First-principles data

Compound & Symmetry & observed & Theory & Result \\
\hline
ZnGa2SiN4 & Pmn2_1 & - & r²SCAN & conduction-band density of states effective mass 0.26 mₑ; smallest principal value of the conduction-band effective mass tensor 0.25 mₑ; electron effective mass in the heaviest direction 0.28 mₑ; CB to CB+1 separation ΔE at the CBM k-point 2.36 eV; DOS effective mass md* for holes 1.64 mₑ; mh* along the lightest direction 1.18 mₑ \\
antimony(III) bromide (SbBr3) & P6_3/mmc & - & r2SCAN+D4 & conduction-band density of states effective mass 5.10 mₑ; smallest splitting between the lowest and next conduction bands near the conduction band minimum 0.00 eV; smallest principal value of the conduction-band effective mass tensor 0.36 mₑ; electron effective mass in the heaviest direction 26.89 mₑ; CB to CB+1 separation ΔE at the CBM k-point 0.27 eV; DOS effective mass md* for holes 3.13 mₑ \\
spinel cadmium indium selenide & Fd-3m & CdIn2Se4 (phase not stated): electron mass = 0.15 m_e (approximate, nearly independent of composition across the CdIn2Se4-CdIn2Te4 alloys, thermoelectric power) & r2SCAN+rVV10 & conduction-band density of states effective mass 0.08 mₑ; smallest principal value of the conduction-band effective mass tensor 0.08 mₑ; electron effective mass in the heaviest direction 0.08 mₑ; CB to CB+1 separation ΔE at the CBM k-point 0.85 eV; DOS effective mass md* for holes 6.86 mₑ; mh* along the lightest direction 1.07 mₑ \\
thallium(I) orthosilicate (Tl4SiO4) & I4_1/a & - & r²SCAN & conduction-band density of states effective mass 0.85 mₑ; smallest principal value of the conduction-band effective mass tensor 0.54 mₑ; electron effective mass in the heaviest direction 0.58 mₑ; CB to CB+1 separation ΔE at the CBM k-point 0.35 eV; DOS effective mass md* for holes 3.58 mₑ; mh* along the lightest direction 0.74 mₑ \\
thortveitite-type scandium digermanate & - & - & r²SCAN & conduction-band density of states effective mass 2.78 mₑ; smallest principal value of the conduction-band effective mass tensor 1.73 mₑ; electron effective mass in the heaviest direction 3.45 mₑ; CB to CB+1 separation ΔE at the CBM k-point 0.53 eV; DOS effective mass md* for holes 11.81 mₑ; mh* along the lightest direction 4.13 mₑ \\
SnGeTe2 & R3m & - & r2SCAN+rVV10 & conduction-band density of states effective mass 0.79 mₑ; smallest principal value of the conduction-band effective mass tensor 0.13 mₑ; electron effective mass in the heaviest direction 0.30 mₑ; CB to CB+1 separation ΔE at the CBM k-point 0.21 eV; DOS effective mass md* for holes 0.54 mₑ; mh* along the lightest direction 0.14 mₑ \\
rock-salt strontium monotelluride & - & - & r2SCAN+rVV10 & conduction-band density of states effective mass 0.91 mₑ; smallest principal value of the conduction-band effective mass tensor 0.36 mₑ; electron effective mass in the heaviest direction 0.36 mₑ; CB to CB+1 separation ΔE at the CBM k-point 2.47 eV; DOS effective mass md* for holes 1.31 mₑ; mh* along the lightest direction 0.65 mₑ \\
Mn3SeS2 & I4/mmm & - & r2SCAN+rVV10 & conduction-band density of states effective mass 3.43 mₑ; smallest principal value of the conduction-band effective mass tensor 1.45 mₑ; electron effective mass in the heaviest direction 1.56 mₑ; CB to CB+1 separation ΔE at the CBM k-point 0.48 eV; DOS effective mass md* for holes 0.50 mₑ; mh* along the lightest direction 0.28 mₑ \\
NaCdP & Pnma & - & r²SCAN & conduction-band density of states effective mass 0.08 mₑ; smallest principal value of the conduction-band effective mass tensor 0.07 mₑ; electron effective mass in the heaviest direction 0.10 mₑ; CB to CB+1 separation ΔE at the CBM k-point 0.51 eV; DOS effective mass md* for holes 1.02 mₑ; mh* along the lightest direction 0.34 mₑ \\
TlCrF4 & P4/mmm & - & r²SCAN & conduction-band density of states effective mass 2.88 mₑ; smallest principal value of the conduction-band effective mass tensor 0.75 mₑ; CB to CB+1 separation ΔE at the CBM k-point 0.90 eV; DOS effective mass md* for holes 15.32 mₑ; mh* along the lightest direction 7.93 mₑ; maximum eigenvalue of the hole effective-mass tensor 20.8 mₑ \\
Mn4SeS3 & P4/mmm & - & r2SCAN+rVV10 & conduction-band density of states effective mass 3.45 mₑ; smallest principal value of the conduction-band effective mass tensor 1.51 mₑ; electron effective mass in the heaviest direction 1.66 mₑ; CB to CB+1 separation ΔE at the CBM k-point 0.01 eV; DOS effective mass md* for holes 0.53 mₑ; mh* along the lightest direction 0.28 mₑ \\
SrMg5Sb2As2 & P-3m1 & - & r2SCAN+rVV10 & conduction-band density of states effective mass 1.59 mₑ; smallest principal value of the conduction-band effective mass tensor 0.27 mₑ; electron effective mass in the heaviest direction 1.97 mₑ; CB to CB+1 separation ΔE at the CBM k-point 0.36 eV; DOS effective mass md* for holes 2.32 mₑ; mh* along the lightest direction 0.83 mₑ \\
Cs2AgGaCl6 & Fm-3m & - & r2SCAN+rVV10 & conduction-band density of states effective mass 0.29 mₑ; smallest principal value of the conduction-band effective mass tensor 0.30 mₑ; electron effective mass in the heaviest direction 0.30 mₑ; CB to CB+1 separation ΔE at the CBM k-point 4.54 eV; DOS effective mass md* for holes 5.41 mₑ; mh* along the lightest direction 0.88 mₑ \\
post-titanite CaGe2O5 & - & - & r²SCAN & conduction-band density of states effective mass 0.33 mₑ; smallest principal value of the conduction-band effective mass tensor 0.32 mₑ; electron effective mass in the heaviest direction 0.37 mₑ; CB to CB+1 separation ΔE at the CBM k-point 2.18 eV; DOS effective mass md* for holes 13.25 mₑ; mh* along the lightest direction 4.32 mₑ \\
Cd5In2Te8 & I-4m2 & - & r2SCAN+rVV10 & conduction-band density of states effective mass 0.14 mₑ; smallest principal value of the conduction-band effective mass tensor 0.14 mₑ; electron effective mass in the heaviest direction 0.17 mₑ; CB to CB+1 separation ΔE at the CBM k-point 0.16 eV; DOS effective mass md* for holes 2.75 mₑ; mh* along the lightest direction 0.61 mₑ \\
Pb2GaNbO6 & R3 & - & r²SCAN & conduction-band density of states effective mass 0.78 mₑ; smallest principal value of the conduction-band effective mass tensor 0.69 mₑ; electron effective mass in the heaviest direction 1.29 mₑ; CB to CB+1 separation ΔE at the CBM k-point 0.75 eV; DOS effective mass md* for holes 1.64 mₑ; mh* along the lightest direction 0.66 mₑ \\